Task: estimate the DD-r2SCAN result for Sb on Si's site next to Te on Si's site in diamond cubic Si in Fd-3m (net spin 0 μB at charge +3 and 1 μB at charge +2) (remark: the pair isn't bound at some charges; such values missed their lab check).
Answer: Eem for electron capture at q = +3 (vertical, if radiative) 0.98 eV and vertical absorption energy for exciting a valence band electron to the defect at charge +3 0.17 eV

Q: What does HISS give for Sn on Hf's site in HfSiO4 in I41/amd (net spin 0 μB at charge 0 and 1 μB at charge -1) (remark: one charge is never the lowest (negative U); such values missed their lab check)?
A: The Eem for electron capture at q = 0 (vertical, if radiative) is 0.63 eV, the E_abs for electron photoemission to the conduction band from q = -1 (vertical) is 3.76 eV, the vertical PL energy, valence band hole captured by the defect at q = -1 is 4.45 eV and the vertical absorption energy for exciting a valence band electron to the defect at charge 0 is 7.57 eV.